Simulation summary

* SiHI2* on Ni/Si-terminated NiSi(111) precovered with 5.2 I*/nm², cell cross-section 1.16 nm^2: rev-vdW-DF2 (remark: the layer rearranges into a higher form than its reference, and a lower one may exist; an adsorbed state may be short-lived) d(Si_ads–Ni_surf), shortest 2.24 Å, d(I_ads–Si_surf), shortest 2.71 Å, d_max(I-Si) within the adsorbate 2.65 Å, d(Si–H) in the adsorbate 1.50 Å